| Formula | System | Theory | Remark | Result |
|---|---|---|---|---|
| complex formation step NH₃ + [Au(NH₃)₂(H₂O)₂]³⁺ ⇌ [Au(NH₃)₃(H₂O)]³⁺ + H₂O in aqueous medium | - | ωB97M-V/SMD//B3LYP-D4 with 12 explicit outer waters | this method missed its lab check; the method's mean absolute error on like measurements is 1.8 log units; a structure keeps a stray imaginary mode | log K for binding at 25 °C 13.2; ΔG°_rxn(25 °C) -75.1 kJ mol⁻¹ |
| the aqueous equilibrium [Co(H2O)6]²⁺ + C2H4O7P2⁴⁻ ⇌ [Co(C2H4O7P2)(H2O)4]²⁻ + 2 H2O | ligand, in any protonation state: 1-hydroxyethane-1,1-diphosphonate | ωB97M-V/SMD//B3LYP-D4 with 12 explicit outer waters | this method missed its lab check; the method's mean absolute error on like measurements is 1.8 log units | log K for binding at 25 °C 16.0; ΔG°_rxn(25 °C) -91.6 kJ mol⁻¹ |
| reaction [Ca(H₂O)₉]²⁺ + SO₄²⁻ ⇌ [Ca(SO₄)(H₂O)₅] + 4 H₂O in aqueous solution | ligand, in any protonation state: sulfate | LC-ωPBE-D3(BJ)/SMD//B3LYP-D4 with no outer waters | the same calculation in ωB97M-V/SMD missed its lab check; the method's mean absolute error on like measurements is 8.8 log units | log K for binding at 25 °C 14.0 |
| binding of the CH₂N₅⁻ anion to [Ni(H₂O)₆]²⁺ yielding [Ni(CH₂N₅)(H₂O)₅]⁺ + H₂O in water | ligand, in any protonation state: 5-aminotetrazolate | r2SCAN-D4/SMD//B3LYP-D4 with 12 explicit outer waters | the same calculation in ωB97M-V/SMD missed its lab check; the method's mean absolute error on like measurements is 1.9 log units | log K for binding at 25 °C 5.2 |
| complexation reaction [SbF₃(H₂O)₂] + F⁻ ⇌ [SbF₄(H₂O)]⁻ + H₂O in aqueous solution | - | r2SCAN-D4/SMD//B3LYP-D4 with 12 explicit outer waters | the same calculation in ωB97M-V/SMD missed its lab check; the method's mean absolute error on like measurements is 1.9 log units | log K for binding at 25 °C 2.3 |
| aqueous-phase conversion of [Fe(H₂O)₆]³⁺ to [Fe(C₆H₅O₃)(H₂O)₄]²⁺ by uptake of C₆H₅O₃⁻ and loss of 2 H₂O | ligand, in any protonation state: maltolate | ωB97M-V/SMD//B3LYP-D4 with 12 explicit outer waters | this method missed its lab check; the method's mean absolute error on like measurements is 1.8 log units | log K for binding at 25 °C 14.3; ΔG°_rxn(25 °C) -81.5 kJ mol⁻¹ |
| the aqueous equilibrium [Ni(H2O)6]²⁺ + C4H5NO4²⁻ ⇌ [Ni(C4H5NO4)(H2O)3] + 3 H2O | ligand, in any protonation state: L-aspartate | PBE0-D3(BJ)/SMD//B3LYP-D4 with no outer waters | the same calculation in ωB97M-V/SMD missed its lab check; the method's mean absolute error on like measurements is 8.8 log units | log K for binding at 25 °C 23.3 |
| the aqueous equilibrium [Fe(NH3)(H2O)5]²⁺ + NH3 ⇌ [Fe(NH3)2(H2O)4]²⁺ + H2O | - | ωB97M-V/C-PCM//B3LYP-D4 with no outer waters | the same calculation in ωB97M-V/SMD missed its lab check | log K for binding at 25 °C 3.3 |
| reaction of [Cu(H₂O)₆]²⁺ with C₂H₄NO₂⁻ in water to give [Cu(C₂H₄NO₂)(H₂O)₃]⁺ and 3 H₂O | ligand, in any protonation state: acetohydroxamate | PBE0-D3(BJ)/SMD//B3LYP-D4 with no outer waters | the same calculation in ωB97M-V/SMD missed its lab check; the method's mean absolute error on like measurements is 8.8 log units | log K for binding at 25 °C 22.7 |
| complex formation step NH₃ + [Ga(NH₃)₄(H₂O)₂]³⁺ ⇌ [Ga(NH₃)₅(H₂O)]³⁺ + H₂O in aqueous medium | - | ωB97M-V/SMD//B3LYP-D4 with 12 explicit outer waters plus a DLPNO-CCSD(T) correction found without them | the same calculation in ωB97M-V/SMD missed its lab check; the method's mean absolute error on like measurements is 2.3 log units | log K for binding at 25 °C 4.2 |
| [CeF₅(H₂O)]2- + F- = [CeF₆]3- + H₂O (aqueous) | - | ωB97M-V/SMD//B3LYP-D4 with 12 explicit outer waters | this method missed its lab check; the method's mean absolute error on like measurements is 1.8 log units | log K for binding at 25 °C 0.8; ΔG°_rxn(25 °C) -4.3 kJ mol⁻¹ |
| anation of aqueous [CeF₂(H₂O)₆]²⁺ by F⁻ yielding [CeF₃(H₂O)₅]⁺ + H₂O | - | PBE0-D3(BJ)/SMD//B3LYP-D4 with 12 explicit outer waters | the same calculation in ωB97M-V/SMD missed its lab check; the method's mean absolute error on like measurements is 2.2 log units | log K for binding at 25 °C 7.4 |